DFT results

DFT (PBE) gives m-lithium metazirconate (-1% biaxial strain in the (001) plane) an elastic strain energy of 1.431 meV per atom and a half-trace of the in-plane stress tensor (compression negative) of -2.176 GPa.
PET-OMat-S (machine-learned potential) gives orthorhombic ordered AlP₀.₂As₀.₆Sb₀.₂ (space group Imm2, no. 44) (+1.2% biaxial strain in the (001) plane) an elastic strain energy of 2.156 meV per atom and a half-trace of the in-plane stress tensor (compression negative) of 1.171 GPa.
optB88-vdW predicts that an atomically thin sheet of ReS₄V (+3% uniaxial strain along a shortest lattice vector) has an elastic strain energy of 9.445 meV per atom and an in-plane uniaxial stress (+ tensile, − compressive) of 3.424 N/m.
MACE-MPA-0 (machine-learned potential) gives Sr2CrReO6 (space group Fm-3m) (+0.5% biaxial strain in the (001) plane) an elastic strain energy of 0.498 meV per atom and a half-trace of the in-plane stress tensor (compression negative) of 1.263 GPa.